DFT results

* Na4NpO5 (space group I4/m): DFT-HSE06 theoretical band gap 4.01 eV
* lithium niobate-type GeO3Zn, biaxial ε∥ = -0.8%, (11-20) plane: DFT (LDA) energy relative to the unstrained cell 1.416 meV/atom, mean in-plane stress, positive in tension -3.063 GPa